rutile GeO2 in P42/mnm, N on O's site next to a vacancy of O, charge -1
functional: r²SCAN
remark: such values missed their lab check
initial-state O 1s binding-energy shift from the perfect crystal (one atom 3.4 Å from the defect's centre): -0.27 eV
initial-state O 1s binding-energy shift from the perfect crystal (one atom 3.6 Å from the defect's centre): -0.62 eV
initial-state O 1s binding-energy shift from the perfect crystal (one atom 3.9 Å from the defect's centre): -0.27 eV

WO₂I₂* on W(110)
functional: detailed balance with unit sticking on r2SCAN+rVV10//rev-vdW-DF2
remark: the same calculation in rev-vdW-DF2 missed its lab check on binding energies; some starts fell apart, so it may be short-lived
log10 of the desorption rate constant in s⁻¹ (200 °C): -45.0
log10 of the desorption rate constant in s⁻¹ (300 °C): -34.0
log10 of the desorption rate constant in s⁻¹ (400 °C): -26.2

neutral Ca atom interacting with a neutral La atom in vacuum, lowest-lying state found, taken as positive with the positive pole at La
functional: scalar-relativistic r2SCAN
dipole moment (1.2 Å apart): 0.24 D
dipole moment (1.3 Å apart): 0.85 D
dipole moment (1.4 Å apart): 1.03 D
dipole moment (1.5 Å apart): 0.74 D
dipole moment (1.6 Å apart): 0.38 D
dipole moment (1.8 Å apart): -0.22 D

gas-phase dissociative electron attachment e⁻ + SiH2(NMe2)2 → SiH2(NMe2) + NMe2⁻
functional: B2GP-PLYP-D3(BJ)//ωB97X-D3(BJ)
remark: not checked against measurements
thermochemical threshold energy at 0 K: 3.47 eV

bare α-Al2O3(0001), C atom (bonded to 3 H and N; one of 2 alike) of intact adsorbed HNMe2, coverage 0.73 per nm²
functional: PBEsol ΔSCF on r2SCAN+rVV10 geometries
core-level C 1s binding energy (from the vacuum level of the adsorbate-free surface, calibrated to one measured line): 291.67 eV

gaseous Mn(OH)(CO)3⁺, sextet, cation of: tricarbonyl(hydroxo)manganese
functional: ωB97X-D3(BJ)
zero-point energy: 0.896 eV

neutral Ga atom interacting with a neutral Ag atom in vacuum, lowest state found, referenced to the free atoms
functional: scalar-relativistic MP2
remark: not checked against measurements
interaction energy (2.2 Å apart): -1.881 eV

single Cu adatom on Ru-substituted Mo(110) (Ru in 1/4 of the top layer)
functional: GGA-PBEsol
remark: not checked against measurements; the added element's arrangement is assumed
hopping diffusion barrier in the easiest direction: 0.392 eV

single-layer In₂S₃ with an α-In₂Se₃-type structure, relaxed from a polar start, fourfold metal below and sixfold above
functional: r²SCAN
remark: not checked against measurements; another form is lower than the polar one
lattice constant: 3.889 Å
thickness between its outer atomic planes: 6.35 Å
height of the middle anion above the metals' mean: 0.378 Å
out-of-plane 2D polarization (positive upward): -14.35 pC/m
electrostatic potential step (vacuum above minus below): -1.621 V

hcp Ru (11-22)[1-100] symmetrical tilt grain boundary containing Cu, substituted for Ru, areal solute concentration 1.06 atoms/nm²
functional: r²SCAN
shortest Cu-Ru distance: 2.52 Å
Bader charge of the Cu solute: 0.05 e
expansion normal to the boundary, relative to the clean one: -0.01 Å

elementary step SiICH₃* + * → SiCH₃* + I* on tetragonal WSi₂(112) with Si termination
functional: harmonic transition-state theory on rev-vdW-DF2
remark: this method missed its lab check on barriers; the saddle is mainly another motion than the bond's breaking
log10 of the forward rate constant in s⁻¹ (200 °C): 11.1
log10 of the forward rate constant in s⁻¹ (300 °C): 11.3
log10 of the forward rate constant in s⁻¹ (400 °C): 11.5
log10 of the backward rate constant in s⁻¹ (300 °C, per site at unit coverages): 8.6

TiN (titanium nitride) in #225, B bound to the Ti vacancy, B with 3 N neighbors, incl. vacancy formation, μ_B from α-B, μ_Ti from elemental Ti
functional: r2SCAN+rVV10 on rescaled r2SCAN geometries
remark: not checked against measurements
solution energy (without zero-point energy): 4.60 eV